r2SCAN run on Ni2Li2Si [R-3m, #166] finished: formation energy = -0.34 eV per atom
r2SCAN+rVV10 run on wurtzite GaAs [P63mc] finished: formation energy = -0.43 eV per atom [measured: GaAs (cubic, F-43m): formation enthalpy = -72 kJ/mol]
r2SCAN run on BaSrPb2O6 [Pmn21] finished: formation energy = -1.92 eV per atom
r2SCAN run on CaMgSn [Pnma] finished: formation energy = -0.65 eV per atom
r2SCAN run on Sc5N4 [C2/m, #12] finished: formation energy = -1.96 eV per atom
r2SCAN0 run on β-Ga2O3 [C2/m] finished: formation energy = -2.15 eV per atom [measured: formation enthalpy = -1089.1 kJ/mol (β, monoclinic)]
r2SCAN run on CdRb2O2 [Pbcn, #60] finished: formation energy = -1.25 eV per atom
HSE06+D3 run on As2SO6 [P2_12_12, #18] finished: formation energy = -1.26 eV per atom [measured: As2SO6 (phase not stated): formation enthalpy = -1194.3 kJ/mol, or -1.3754 eV/atom (298.15 K)]